r2SCAN+rVV10 gives a Hf atom (bonded to 10 C and 2 Cl, and to 2 Co of the surface) of intact adsorbed HfCp2Cl2 on pristine Co(0001) (adsorption density 1.19 nm⁻²) a shortest Hf–C bond length of 2.49 Å, a maximum Hf–C bond length of 2.55 Å, a shortest Hf–Cl bond length of 2.65 Å, a maximum Hf–Cl bond length of 2.68 Å, a shortest Hf–Co bond length to the surface of 3.04 Å and a maximum Hf–Co bond distance to the substrate of 3.07 Å.